We ran r²SCAN on the (331) surface of InTaO3 in Fd-3m (remark: perhaps lowered by a distortion) and found that its surface energy is 0.98 J/m2.

When orthorhombic In4Pt2Zr5 in Pnma, orthorhombic is calculated with r²SCAN, the density is 9.43 g/cm³, the energy above competing phases is -3 meV/atom, the cohesive energy is 5.21 eV/atom and the states at Fermi level is 0.44 per eV per atom.

We ran r2SCAN+rVV10 on the (001) surface of Cd6ZnSb2Te4 in C2 and found that its surface energy is 0.43 J/m2.

When orthorhombic Pd2B in Pnnm, orthorhombic is calculated with r²SCAN, the bulk modulus is 186 GPa.

When orthorhombic ReZr3N6 in Cmc2_1, orthorhombic is calculated with r²SCAN, the net moment is 0.00 μB/atom.

We ran r²SCAN on hexagonal Tl3Mg5 in P6_3/mcm, hexagonal and found that its volume is 23.9 Å³/atom.

We ran HSE on orthorhombic BiHSe2O6 in Cmc2_1, orthorhombic and found that its calculated band gap is 5.12 eV.

We ran r²SCAN on trigonal CsB4O6 in P-3, trigonal and found that its shear modulus is 19 GPa and its Young's modulus is 48 GPa.

We ran r2SCAN+rVV10 on monoclinic NbSc22GdTe12Se24 in Pm, monoclinic and found that its density is 4.84 g/cm³, its energy above competing phases is 55 meV/atom, its cohesive energy is 5.03 eV/atom and its states at Fermi level is 0.00 per eV per atom.

We ran r²SCAN on monoclinic Nb29Se6S4 in C2/m, monoclinic and found that its elongation of the equilibrium shape is 1.09, its flatness of the equilibrium shape is 3.85, its share of the equilibrium shape on its main form of face is 63 %, its mean surface energy of the equilibrium shape is 0.77 J/m², its formation energy of a 5 nm particle is -0.357 eV per atom and its sphericity of the equilibrium shape is 0.66.

When orthorhombic Sn2Al2Ba in Pnma, orthorhombic is calculated with r²SCAN, the net moment is 0.00 μB/atom.

We ran HSE on Mg3HgO2F4 in C2/m and found that its volume is 14.7 Å³/atom.

We ran r²SCAN on the (310) surface of ScTi4C5 in I4/m and found that its work function is 4.71 eV.

When monoclinic GaCuAgBS4 in Pc, monoclinic is calculated with r2SCAN+rVV10, the net moment is 0.00 μB/atom.

When an orthorhombic ZnTi4N2(023) slab in Cmcm, orthorhombic is calculated with r²SCAN, the surface energy is 2.17 J/m2.

We ran r²SCAN on rhombohedral Al3Ni4Si2 in R-3m, rhombohedral and found that its bulk modulus is 162 GPa.